First-principles data

cinnabar (mercury(II) sulfide) in P3_221, Cr dopant on a Hg site, substitution level 1/12 / LAK / net spin moment of the cell 4 μB / largest spin moment on one atom 3.669 μB
tetragonal Zr3GeO8 in I-42m, Au dopant on a Zr site (8-fold site), substitution level 1/6 / AM05 (remark: doubtful) / net spin moment of the cell 0.500 μB / largest spin moment on one atom 0.143 μB
triclinic Li3VOF5 in P1, Cr dopant on a vanadium site, substitution level 1/4 / LDA+U / net spin moment of the cell 5 μB / largest spin moment on one atom 2.033 μB
kesterite CZGeS in I-4, Pd dopant on a Zn site, substitution level 1/5 / r2SCAN-L (remark: doubtful: the moment doesn't fit the electron count, so bands are partly filled on this k-mesh) / net spin moment of the cell 1.89 μB / largest spin moment on one atom 0.601 μB
trigonal KNaTeBr6 in P312, neutral Br interstitial, supercell of 27 atoms / BLYP / net spin moment of the cell 1 μB / largest spin moment on one atom 0.393 μB
perovskite calcium titanium trioxide in Pnma, Sc dopant on a Ti site, substitution level 1/8 / r2SCAN+D3(BJ) (remark: doubtful: the moment doesn't fit the electron count, so bands are partly filled on this k-mesh) / net spin moment of the cell 0.900 μB / largest spin moment on one atom 0.065 μB
trigonal InAl5P3Sb3 in P3m1, Zn dopant on an In site, substitution level 1/4 / LDA (remark: doubtful) / net spin moment of the cell 0.004 μB / largest spin moment on one atom 0.001 μB
orthorhombic perovskite scandium orthoaluminate, Ru dopant on an Al site, substitution level 1/8 / r²SCAN / net spin moment of the cell 1 μB / largest spin moment on one atom 0.688 μB